{"compound": "Ca4CuGa", "space_group": "I422", "method": "r²SCAN", "absorption of a small sphere in water (400 to 700 nm) [μm²/μm³]": 58, "absorption of a small sphere in water (700 to 1350 nm) [μm²/μm³]": 5.8}
{"compound": "rhombohedral K₃Tb₃HfS₈", "space_group": "R3̄m", "method": "r2SCAN+rVV10", "nearest neighbours (Hf–S) [Å]": 2.58, "nearest neighbours (Tb–S) [Å]": 2.73, "nearest neighbours (K–S) [Å]": 3.15}
{"compound": "Ta2W2Ru", "space_group": "I4/mmm", "method": "r²SCAN", "mean Bader basin volume (Ta) [Å³]": 14.0, "mean Bader basin volume (W) [Å³]": 17.2, "mean Bader basin volume (Ru) [Å³]": 18.6}
{"compound": "hexagonal BaLa₄Si₃O₁₃", "space_group": "P6₃", "method": "r²SCAN", "mean Bader charge (Ba) [e]": 1.61, "mean Bader charge (La) [e]": 2.23, "mean Bader charge (Si) [e]": 3.29, "mean Bader charge (O) [e]": -1.57}
{"compound": "tetragonal TiRhPdSn", "space_group": "I4̄m2", "method": "r²SCAN", "wavelength (dip in reflectance) [nm]": 660, "reflectance (dip in reflectance) [%]": 49}
{"compound": "orthorhombic VWP₂", "space_group": "Pmc2₁", "method": "r²SCAN", "states at the Fermi level [per eV per atom]": 0.49}
{"compound": "orthorhombic Sc₃Ni₂Ga₉", "space_group": "Immm", "method": "r²SCAN", "colour CIELAB (L*)": 80, "colour CIELAB (a*)": 0.00, "colour CIELAB (b*)": 2, "colour CIELAB (C*)": 2}
{"compound": "tetragonal copper monotelluride", "space_group": "P4/nmm", "method": "r2SCAN+rVV10", "field gradient Vzz (Cu) [×10²¹ V/m²]": 1.14, "field gradient's asymmetry (Cu)": 0.00, "quadrupole coupling size (Cu) [MHz]": 6.07, "highest NQR line (Cu) [MHz]": 3.03, "field gradient Vzz (Te) [×10²¹ V/m²]": -14.3, "field gradient's asymmetry (Te)": 0.00}